MnRh2Zn (P4/mmm); r²SCAN; Mn 3d partial density of states at the Fermi level per eV per Mn atom: 0.41; Rh 4d partial density of states at the Fermi level per eV per Rh atom: 0.75; Zn 3d partial density of states at the Fermi level per eV per Zn atom: 0.013
Rb$_{4}$Au$_{2}$IBr (P2/m); r2SCAN with spin–orbit coupling; VB spin splitting: 0.00 meV; valence-band spin-splitting coefficient α: 0.00 eV Å; spin-splitting energy ΔE (CB): 0.00 meV; conduction-band spin-splitting coefficient α: 0.00 eV Å
Cr$_{2}$Mn$_{4}$Zn$_{3}$C$_{3}$ (C2/c); r²SCAN; carbon 2p occupation number per atom: 3.4; centre of gravity of the occupied C 2p states with respect to the Fermi energy: -4.70 eV
Sr$_{2}$Ca$_{2}$Au (C2/m); r²SCAN; mean Bader charge on strontium atoms: 0.94 e; mean Bader charge on calcium atoms: 0.31 e; mean Bader charge on gold atoms: -2.50 e
Mg$_{5}$Au$_{4}$Bi (P4/mmm); r²SCAN; ħω_p (intraband, unscreened): 7.60 eV; lowest unscreened intraband plasma energy over electric-field directions: 6.42 eV; ħω of the lowest plasmon: 9.43 eV; localized surface plasmon resonance quality factor −ε$_{1}$/ε$_{2}$ at 633 nm: 1.9; solar-weighted absorptance of an optically thick sample: 15 %; luminous transmittance T$_{lum}$ for a 10 nm thin film: 25 %
RbTl$_{2}$PaSe$_{4}$ (P2/m); HSE06; calculated electronic band gap: 1.29 eV
C12H12CoN8 (P21/c); r2SCAN+rVV10; ratio of bulk to shear moduli (K/G): 2.17; longitudinal wave velocity: 4.86 km s⁻¹; shear wave velocity: 2.60 km s⁻¹; v$_{m}$: 2.90 km s⁻¹; Θ$_{D}$: 414 K; minimum phonon thermal conductivity: 1.3 W/mK
La$_{3}$Pt$_{2}$B$_{2}$N$_{3}$ (I4/mmm); r²SCAN; distance between the nearest boron and nitrogen atoms: 1.44 Å; distance between the nearest platinum and boron atoms: 2.30 Å; distance between the nearest lanthanum and nitrogen atoms: 2.53 Å
In$_{2}$S$_{3}$ (C2/m); r2SCAN with spin–orbit coupling; electronic band gap at the r2SCAN+SOC level: 1.33 eV; vs measured: In2S3 (β, I41/amd): band gap = 2.0 eV (direct)
SrHgRe2O8 (C2/m); r2SCAN+rVV10; CBM effective mass: 1.90 mₑ
C12H12AlCl2N (P21); r2SCAN+rVV10; slope of E$_{g}$ versus pressure: -67.0 meV/GPa; calculated bandgap volume deformation potential α$_{V}$: 0.71 eV; calculated direct band gap deformation potential ∂E$_{g}$,dir/∂ln V: 0.62 eV; K: 10.7 GPa
HoAuO$_{3}$ (P2$_{1}$/m); r²SCAN; volume per atom: 12.6 Å³ per atom
Zr5Zn4In (P4/mmm); r²SCAN; ε$_{2}$^inter(3 eV): 16; ε$_{2}$^inter(5 eV): 7.2
K3La2PaSe6 (C2/m); r2SCAN+rVV10; V$_{zz}$(La): 3.75 ×10²¹ V/m²; La quadrupolar asymmetry parameter η$_{Q}$: 0.01; modulus of the lanthanum nuclear quadrupole coupling e²Qq/h: 18.7 MHz; highest zero-field quadrupole resonance frequency of the La nuclei: 4.00 MHz
V$_{6}$Mo$_{5}$Pt (Immm); r²SCAN; mean Bader charge on vanadium atoms: 0.77 e; mean Bader charge on molybdenum atoms: -0.55 e; mean Bader charge on platinum atoms: -1.87 e
La$_{2}$Pd$_{2}$Al (P4/mbm); r²SCAN; reflectivity (450 nm): 47 %; reflectivity (550 nm): 50 %; reflectivity (633 nm): 57 %; reflectivity (650 nm): 57 %